We ran VASP (PBEsol, Makov-Payne) on fourfold vacancy beside Sr in polar HfO2 at Δμ(O) = −2 eV and found that its thermal ionization energy of the first trapped electron is 1.27 eV, its first-electron optical trap depth is 2.41 eV and its U (correlation energy) is 0.336 eV.
We ran our DFT code (r²SCAN, Freysoldt) on fourfold vacancy beside Ti and Mg in Y2O3 at Δμ(O) = −2 eV and found that its thermal ionization energy of the first trapped electron is 1.83 eV, its U (correlation energy) is 0.509 eV and its binding energy (BE) is 1.77 eV.
When threefold oxygen vacancy next to both dopants in (Ge, Y) co-doped ZrO₂ at Δμ(O) = −3 eV is calculated with VASP (HSE06 single points, Freysoldt), the thermal ionization energy of the first trapped electron is 1.88 eV, the relaxation energy for the first trapped electron is 1.64 eV, the first-electron optical trap depth is 3.52 eV and the binding energy (BE) is 1.27 eV.